O vacancy near the o-Hf0.5Zr0.5O2(100)/a-SiO2 interface, 1.8 Å from interface 2 on the o-Hf0.5Zr0.5O2 side, site with 1 Hf and 2 Zr neighbours; HSE06 (remark: one site in one model); net spin magnetic moment in charge state 0: 0.00 μ_B; nearest Zr–Zr spacing across the vacancy for q = 0: 3.26 Å